Calculated properties

According to r2SCAN, MoZn₇ (space group Fm3̄m, #225) has a shear modulus of 52 GPa and a Young's modulus of 135 GPa.
According to r2SCAN+rVV10, Pb7SCl12 (space group R-3) has a formation energy of -1.28 eV/atom.
According to strained cells' stresses (r2SCAN), 2H-silver gallate (space group P6₃/mmc, #194) has a longitudinal modulus, as AMSET was given it of 225 GPa.
At the r2SCAN, from the Fermi surface level, beta-LiAl (space group Fd-3m) shows a mean plasma frequency of 2.64 eV.
According to perturbation theory (r2SCAN), BaAu2SnS4 (space group I222) has an electronic permittivity, as AMSET was given it of 6.3.
According to G0W0 from r2SCAN, RbF₃ (space group P2₁2₁2₁, #19) (start: r²SCAN) has a least direct gap by G0W0 from r2SCAN of 7.08 eV and an excess of the least direct gap over the band gap by G0W0 from r2SCAN of 0.05 eV.
At the the Boltzmann equation for a metal (on r2SCAN's electron-phonon coupling, with PBEsol's spin-orbit correction) level, Hf3SiN2 (space group P63/mmc) (spin-orbit: if heavy) shows a phonon-limited resistivity at 300 K in r2SCAN, with any correction for spin-orbit coupling of 36.64 μΩ cm, a phonon-limited resistivity at 300 K along the best direction of 36.62 μΩ cm, a ratio of the highest to the lowest resistivity by direction of 1.00, a mean free path of electrons at 300 K in r2SCAN, with any correction for spin-orbit coupling of 4.7 nm, a Drude lifetime of the electrons at 300 K in r2SCAN, with any correction for spin-orbit coupling of 7.4 fs and a resistivity at 300 K of a square wire 8 nm wide in r2SCAN, with any correction for spin-orbit coupling of 51.5 μΩ cm.
At the G0W0 from r2SCAN (with r2SCAN's spin-orbit coupling added) level, RaSiO3 (space group Pm-3m) shows a theoretical least direct gap by G0W0 with spin-orbit coupling of 2.19 eV and a theoretical excess of the least direct gap over the band gap by G0W0 with spin-orbit coupling of 0.00 eV.
At the r2SCAN level, Mg₂ZrSn (space group P4/nmm, #129) shows a ratio of the second-greatest to the greatest of the three principal plasma energies of 1, a share of sunlight that a flat surface absorbs of 28 %, a transmittance of daylight through a film 200 nm thick of 0.00 %, a plasmonic quality −ε1/ε2 at 555 nm of 0.51, a reflectance at 555 nm of 68 % and a contrast of the reflectance between polarisations at 555 nm of 2 points.
At the r2SCAN+U, with HSE06's ε∞ level, Ag₂MnV₂O₇ (space group P4̄2₁m, #113) shows a highest vibration at Γ, with the longitudinal shift of 946 cm⁻¹ and a largest principal refractive index of 1.95.
At the r2SCAN+rVV10 level, BaBe₂P₂ (space group I4/mmm, #139) shows a formation energy of -0.88 eV/atom.
Experiment gives BeSO4 (I-4) a formation enthalpy of -288.05 kcal/mol, or -2.0818 eV/atom (α, 298 K). At the r2SCAN+rVV10 level, α-anhydrous beryllium sulfate shows a formation energy of -2.02 eV/atom.
At the r2SCAN level, Na₅SbO₅ (space group C2, #5) shows a formation energy of -1.70 eV/atom.
According to r2SCAN+U, InCr(BO₃)₂ (space group R3̄, #148) has a shear modulus of 96 GPa and a Young's modulus of 248 GPa.
According to the bands' velocities (r2SCAN, with PBEsol's spin-orbit correction), CaAg2Au4 (space group I4/mmm) has a plasma energy in r2SCAN of 5.59 eV.
At the Meep, on r2SCAN level, LaNi₂Sn₂ (space group I4/mmm, #139) shows a contrast of the mask's dense lines of 92.7 % and a mask's difference in best focus between two pitches of 8.7 nm.
According to Meep, on r2SCAN, Y₄Ni₂InSi₄ (space group C2/m, #12) has a wire-grid extinction ratio at 365 nm of 30.5 dB and a wire-grid transmittance at 365 nm of 65 %.
At the r2SCAN+rVV10 level, RbCaCl₃ (rubidium calcium trichloride) (space group R3̄c, #167) shows a volume of 29.7 Å³/atom.
At the r2SCAN level, the (110) surface of Pd5Ge (space group C2/m) shows a work function of 4.98 eV.
At the r2SCAN level, Zn3BeS4 (space group P-43m) shows a density of 3.81 g/cm³, an energy above competing phases of 20 meV/atom and a cohesive energy of 3.53 eV/atom.
According to full matrix elements in PBEsol, on HSE06's bands, zinc-blende ZnS (space group F-43m) has an electron mobility from full matrix elements of 440 cm²/(V s) and a hole mobility from full matrix elements of 47 cm²/(V s).
At the r2SCAN level, Fe₄Ni₁₅Al (space group P4/mmm, #123) shows a volume of 10.8 Å³/atom.
According to r2SCAN, Rb₃BS₃ (space group P2₁/c, #14) has a bulk modulus of 17 GPa.
According to r2SCAN, FeCo₆ (space group R3̄, #148) has a largest atomic moment of 2.88 μB, a magnetisation of 2.07 T, a size of the spin polarisation at Fermi level of 65 % and a lead of parallel spins over the best other order of 177 meV per magnetic atom.